Simulation summary

Within PBEsol, F diffusion along the bcc-W Σ13 (431)[-111] symmetrical tilt grain boundary (remark: the same calculation in r2SCAN missed its lab check) is found to have an energy of the segregated solute minus that at its most stable site in bulk W of -2.79 eV.